ordered GaP0.75As0.25 (space group #115), -2.4% biaxial strain in the (001) plane, other dimensions held / DFT-LDA / strain energy per atom: 15.31 meV/atom / direction-averaged in-plane stress σip (positive for tension): -5.214 GPa